Computed values

## amorphous phase of In-Ga-Zn-O with 2:2:1 cation stoichiometry, In atom (bonded to 5 O; 3.88 Å from the defect) at interstitial H (charge +1; as a hydroxyl; nearest metals In at 2.6 Å, In at 2.8 Å, In at 2.9 Å, In at 3.0 Å and Ga at 3.1 Å)
r2SCAN meta-GGA results
remark: not checked against measurements; a learned potential made the glass; without the cell's charged background, about 0.2 eV higher per unit of positive charge; with the core hole its sign may differ
initial-state In 1s core-level shift (CLS) from the mean In binding energy in the defect-free film: 0.17 eV
defect-induced initial-state shift in the In 1s binding energy of the same atom: 0.06 eV

## cubic AlAs, substitutional fluorine on the arsenic site
DD-RSH-CAM results
remark: a charge may not be stable
(0/-1) charge transition level above the VBM: 2.18 eV
(0/-1) charge transition level below the CBM: 0.06 eV
(-1/-2) charge transition level above the VBM: 2.21 eV
(-1/-2) charge transition level below the CBM: 0.03 eV

## coincidence interface of Ru(0001) with Ti(0001), heterointerface cell of 16:13 surface cells at 13.9°, Ti lattice strained to fit by 2.2% and 2.2%
r2SCAN meta-GGA results
remark: not checked against measurements; an idealized interface
work of cleavage in Ru, interfacial layer retained at the interface: 4.37 J m⁻²

## Cu(111) (clean surface), ordered monolayer of the carboxylic acid C9H18O2 (R-COOH → RCOO* + ½ H2, R = octyl), 1-molecule cell, 3.64 molecules/nm²
rev-vdW-DF2 results
remark: this kind of calculation missed its lab check; such tilts were far too large
angle between the chain axis and the surface normal: 50 degrees

## reaction of HF with Ge(SiH₃)₃–SiH₃ (model compound for SiGe) that cleaves the Ge–Si linkage in aqueous solution, direct mechanism with no adduct intermediate, 3 additional explicit waters, etchant concentration 1 mol/L
PBE0-D3(BJ)/SMD//B3LYP-D4 results
remark: this method missed its lab check
free energy of the pre-reaction complex with respect to the isolated reactants at 25 °C: 31.9 kJ/mol
free energy of activation for Ge–F bond formation with Ge–Si bond cleavage and 4 hydrogen transfers at 25 °C, measured from the isolated reactants: 202.5 kJ/mol
Gibbs free energy of the product complex relative to the separated reactants at 25 °C: 65.4 kJ/mol

## amorphous MoO3 with 4.1 OH per nm² (a model of molybdenum's native oxide), MoCl5 adsorbed on a full inhibitor layer of ethanol (bound by EtOH + OH* → C2H5O* + H2O; 3.4 per nm²), 1.46 nm² cell
r²SCAN+rVV10 results
remark: not checked against measurements; one patch of a glass that a learned potential made
molecular E_ads, negative for exothermic adsorption: -1.62 eV

## adlayer of TiCp on Si-terminated C54-TiSi2(111), slab area 1.36 × 10⁻¹⁴ cm² per cell
r²SCAN+rVV10//rev-vdW-DF2 results
remark: not checked against measurements; may be too high, as it was run without spin
mean energy of formation per adsorbate from Ti(s), CH₄(g) and H₂(g) at 0.7 per nm²: 3.68 eV
mean energy of formation per adsorbate from Ti(s), CH₄(g) and H₂(g) at 1.5 per nm²: 3.68 eV
mean energy of formation per adsorbate from Ti(s), CH₄(g) and H₂(g) at 2.2 per nm²: 3.77 eV
mean energy of formation per adsorbate from Ti(s), CH₄(g) and H₂(g) at 2.9 per nm²: 3.80 eV

## ferroelectric orthorhombic ZrO₂, substitutional nitrogen on the oxygen site, 4a Wyckoff site, 3 Zr + 1 O neighbours at a mean 2.23 Å, growth conditions most favourable to the defect, Δμ_N = -1.03 eV, Δμ_O = -4.11 eV
r²SCAN with HSE06 band edges results
remark: not checked against measurements
formation energy at the VBM for charge state +4: -3.77 eV
formation energy at the VBM for charge state +3: -2.76 eV
formation energy at the VBM for charge state +2: -1.24 eV
formation energy at the VBM for charge state +1: 0.54 eV
formation energy at the VBM for charge state 0: 2.21 eV
formation energy at the VBM for charge state -1: 4.41 eV

## interstitial H near the interface of amorphous SiO₂ on amorphous InGaZnO₄ (model 2), 0.4 Å from interface 2 in a-SiO₂, bonded to 1 O for q = +1 and to 1 Zn for q = -1
HISS results
remark: one site in one model; a metastable level in HSE06; the H stays a proton, with its electrons on the stack's own atoms; its depth differs with its charge; the same calculation in HSE06 missed its lab check
0/-1 trap level above the valence band edge of amorphous InGaZnO₄: 2.48 eV

## CH₄ adsorbed on CH₃-precovered Mo(110) with 7.1 CH₃ per nm², slab area 1.12 × 10⁻¹⁴ cm² per cell
rev-vdW-DF2 results
q_Bader(ads): -0.02 e
Δφ on adsorption: -0.06 eV
ω_max of the adsorbate (harmonic): 3051 cm-1

## substitutional Cl on Si sites at the MoSi₂(110)/TiN(111) interface (tetragonal MoSi₂, Ti-terminated TiN), Γ = 1/0.71 atoms/nm², 4:9 interface supercell, twisted by 0.1°, TiN lattice strained 0.9% and 0.6%
RPBE results
remark: the same calculation in r2SCAN missed its lab check; an idealized interface, with no sites tried inside the TiN; the conductor would break within itself first
Δ(2γ_int) per solute atom in the Rice-Wang model, solute on the TiN fracture surface (negative = embrittling): -4.73 eV

## bare Mo(110) versus amorphous Si₃N₄ with 4.3 NH₂ and 4.3 NH per nm², initial uptake of Mo(CO)6 after the inhibitor pivalic acid (100 Pa; a layer with a one-molecule gap in each cell wherever it stays), gas-phase precursor at a pressure of 10 Pa
transition-state theory on rev-vdW-DF2//r²SCAN+rVV10 (no better than guessing on published processes) results
remark: this method missed its lab check on sticking probabilities; first steps on ideal surfaces, not a film's selectivity; one patch of a glass that a learned potential made; the slab has a lower form; this approach missed its lab check on selectivity; uptake on Mo(110) is rough
log10 of the uptake rate ratio of Mo(110) to Si₃N₄ at 150 °C: 16.4
log10 of the uptake rate ratio of Mo(110) to Si₃N₄ at 250 °C: 14.0

## cubic Y₂O₃ in Ia3̄, hydrogen–oxygen complex (Hᵢ–Oᵢ), charge +1, atom: O with 1 O at 1.48 Å and 3 Y at 2.21 to 2.35 Å, bonded to the defect's own O
r²SCAN ΔSCF results
remark: such values missed their lab check
O 1s XPS chemical shift relative to the defect-free host: 3.05 eV
initial-state contribution to the O 1s core-level shift relative to the perfect crystal: 2.90 eV
core-hole screening component of the oxygen 1s XPS chemical shift vs. the defect-free crystal: 0.15 eV

## gas-phase reaction LaF3 → LaF2 + F
a collision-limit estimate on ωB97M-V//PBE0-D3(BJ) results
remark: not checked against measurements
log10 of an upper bound on the high-pressure rate constant in s⁻¹ at 200 °C: -55.6
log10 of an upper bound on the high-pressure rate constant in s⁻¹ at 300 °C: -42.9
log10 of an upper bound on the high-pressure rate constant in s⁻¹ at 400 °C: -34.1

## Si(100)-(2×1) with 0.5 ML NH₂ and 0.5 ML H (one of each on every dimer, NH₂ all on one side of the row), band of the Si-H stretch of SiH bonded to three Si (2 modes per cell) at the reacting site before the step N-H* + MoO2Cl2 → N-MoO2Cl* + HCl, computational cell 1.2 nm² in area
rev-vdW-DF2 results
remark: not checked against measurements
infrared intensity per cell for polarization perpendicular to the surface: 43 km/mol

## product complex of the gas-phase reaction Si(CH3)2(N(CH3)2)2 + HOSiH2OSiH2OH → Si(CH3)2(N(CH3)2)(OSiH2OSiH2OH) + HN(CH3)2, singlet; second reactant: a molecular model of a pair of neighbouring silanols; surface modeled: silica
r²SCAN-D4//ωB97X-D3(BJ) results
remark: not checked against measurements
enthalpy change from the free reactants at 298 K: -137.4 kJ/mol

## initially bare amorphous InGaZnO4, after adsorbing 0.9 HBr per nm², 1.16 nm² cell
r²SCAN+rVV10 results
remark: one patch of a glass that a learned potential made
number of cleaved back bonds in the supercell: 0.0

## BN_ads → B_ads + N_ads on tetragonal-phase MoSi₂(112), Si-terminated
rev-vdW-DF2 results
remark: the surface itself rearranges
d(B–N) at the transition state for the bond being cleaved: 2.14 Å
magnitude of the TS imaginary frequency with the slab atoms held fixed: 321 cm-1
net Bader charge of the adsorbate at the transition state: -2.72 e
ΔZPE‡ (forward): -0.05 eV

## elementary step hfac* + N₂H₄* → H(hfac)* + NH₂NH* over Rh(111), Hhfac: hexafluoroacetylacetone (enol), hfac: hexafluoroacetylacetonate
harmonic transition-state theory on RPBE//rev-vdW-DF2 results
remark: the saddle has no imaginary mode on a rigid slab
log10(k_rev/s⁻¹) at 300 °C, per site at unit coverages: 10.4

## TiN (100), bare, reaction Ru(EtCp)2 → C14H17Ru* + H* (by C-H scission, on the surface's metal atoms; Ru(EtCp)2 = bis(ethylcyclopentadienyl)ruthenium) at a full inhibitor layer of butyltrihydroxysilane (bound by Si(nBu)(OH)3 → SiC4H11O3* + ½ H2; 5.6 per nm²), 1.78 nm² supercell, gas pressure 10 Pa
transition-state theory on optB88-vdW//r²SCAN+rVV10 results
remark: not checked against measurements; a surface atom is drawn up, over an unknown barrier; from a constrained structure, not a true saddle; its electronic state is in doubt; with estimated vibrations
log10 of the first-order rate constant for reaction of the adsorbed species, in s⁻¹, at 250 °C: -70.6

## non-crystalline HfO₂ with 6.7 surface OH groups per square nanometer, reaction O-H* + HfCl4 → O-HfCl3* + HCl at a full inhibitor layer of butylphosphonic acid (bound by BuPO3H2 + OH* → PC4H10O3* + H2O; 3.3 per nm²), 1.19 nm² supercell, gas pressure 10 Pa
transition-state theory on rev-vdW-DF2//r²SCAN+rVV10 results
remark: not checked against measurements; one patch of a glass that a learned potential made; the top may be a constrained point on the way into the layer; with estimated vibrations
log10 of the first-order rate constant for reaction of the adsorbed species, in s⁻¹, at 250 °C: 4.6

## amorphous phase of In-Ga-Zn-O with 2:1:2 cation stoichiometry, O atom (neighbours Ga at 1.87 Å (which has 4 O), Ga at 1.98 Å (5 O), Zn at 2.05 Å (5 O)), non-defective cell, melt-quench realization 2, spectrum broadened by 1 eV, photon energies calibrated using the experimental ZnO peak
r²SCAN with a full core hole results
remark: such values missed their lab check; a learned potential made the glass
onset energy of the oxygen K-edge NEXAFS spectrum at the 0.25 Mb level: 532.28 eV
center of gravity of the O K-edge absorption from 528 to 548 eV: 538.46 eV
O K-edge XAS peak position (1st of 3 peaks): 534.5 eV
O K-edge absorption peak energy (2nd of 3 peaks): 537.4 eV
oxygen K-edge NEXAFS peak position (3rd peak out of 3): 542.4 eV

## amorphous Si3N4 with 4.3 NH2 and 4.3 NH per nm², reaction [CHO2]* + Mo(CO)6 → [CHO2]Mo(CO)5* + CO at a full inhibitor layer of HCOOH (bound by HCOOH + NH2* → CHO2* + NH3; 4.3 per nm²), 1.16 nm² cell
rev-vdW-DF2//r²SCAN+rVV10 results
remark: not checked against measurements; an unconfirmed saddle; its edge-sharing tetrahedra may be unusually reactive; one patch of a glass that a learned potential made; the slab has a lower form
transition-state energy relative to the separated reactants: 0.91 eV
E_TS − E_IS, with the adsorbed state as initial state (IS): 1.37 eV

## Y/W co-substituted Pca2₁ Hf₀.₅Zr₀.₅O₂ (Y on 12.5% of cation sites, W on 6.25% of cation sites), zero external stress, random alloy modelled by one Hf₁₃Zr₁₃Y₄W₂O₆₄ SQS
DFT (PBEsol) results
orientationally averaged static dielectric constant, clamped cell: 25.8
long-axis (a) static dielectric constant, strain-clamped: 21.8
static dielectric constant along b at fixed strain: 29.0
static relative permittivity ε_r along the polar c-axis at constant strain: 26.7

## bare (110) face of tungsten, HfCl4 adsorbed on a full inhibitor layer of acetic acid (bound by AcOH → C2H3O2* + ½ H2; 7.4 per nm²), less one molecule per cell,, 1.48 nm² of surface per supercell
transition-state theory on optB88-vdW//r²SCAN+rVV10 results
remark: not checked against measurements; a better pose may have been missed; with estimated vibrations
lg(k_des/s⁻¹), molecular desorption, T = 150 °C: 12.2
lg(k_des/s⁻¹), molecular desorption, T = 250 °C: 13.0

## Ge-doped antipolar orthorhombic ZrO₂ (Pbca, 6.25% cation substitution, dopants filling neighboring cation planes one after another, planes normal to the polar-phase b axis), relaxed lattice, Zr₃₀Ge₂O₆₄ simulation cell
DFT (PBEsol) results
remark: not checked against measurements
energy relative to the polar orthorhombic Pca2_1 phase: 9.6 meV per formula unit

## pair of neutral N and Cu atoms in vacuum, lowest electronic state found, classical scattering, repulsive part of the potential, vs. center-of-mass energy
scalar-relativistic PBE0 results
remark: not checked against measurements
transport cross section at 100 eV: 2.01 Å²
transport cross section at 300 eV: 1.14 Å²
transport cross section at 1000 eV: 0.567 Å²
transport cross section at 3000 eV: 0.243 Å²

## amorphous hydrogenated silicon carbide (a-SiC:H) containing 42 at.% hydrogen (Si₄₀C₄₄H₆₀ model), one H2 molecule, diffusion bottleneck in a single cell, its center 1.78 Å from the closest atom of the guest-free glass, closest contact d(H···H) = 1.68 Å
PBE0-D3(BJ) on r²SCAN+rVV10 geometries results
remark: not checked against measurements; the glass is a bond-switching model
overall permeation barrier along the optimal minimum-energy path (MEP) through the glass, referenced to the isolated gas species: 0.33 eV
bottleneck energy of the easiest diffusion path through the glass, relative to the most stable site: 0.44 eV

## gaseous CH2FCHF⁻, singlet, in loosely held pieces, anion of: 1,2-difluoroethyl radical
ωB97X-D3(BJ) results
algebraically smallest Hirshfeld charge of an individual fluorine atom: -0.72 e
highest q_Hirshfeld among the F atoms: -0.15 e

## isolated Co atom on substrate-free 1T-HfSe₂ single layer with a cross-layer Se vacancy pair on nearest-neighbour top and bottom sites
HSE06+rVV10 on r²SCAN+rVV10 geometries results
remark: not checked against measurements; the empty opening is metastable; leaving the opening costs more
penetration barrier through the sheet from the landing site: 1.06 eV

## α-cristobalite SiO2(101) with 4.9 single silanols per nm², Cl atom (bonded to In; accepting an H bond from O; one of 3 alike) of intact adsorbed InCl3, coverage 0.61 per nm²
r²SCAN ΔSCF on r²SCAN+rVV10 geometries results
remark: its lab check passed, but had no case like this
Cl 2p3/2 core-level binding energy (CLBE, from the surface's pre-adsorption vacuum level, aligned to one measured peak): 204.89 eV

## reaction Ni(CO)3* → Ni(CO)2* + CO* on Al/Ni-terminated NiAl(110) precovered with 5.3 Al(CH3) per nm², slab area 0.94 × 10⁻¹⁴ cm² per cell
RPBE//rev-vdW-DF2 results
remark: the barrier may be too low, as DFT didn't follow the whole path
E_a from the adsorbed reactant: 0.30 eV
reverse barrier referenced to the products adsorbed separately: 1.40 eV
transition-state destabilisation relative to the clean surface, both energies referenced to the gas (positive = less stable): 0.95 eV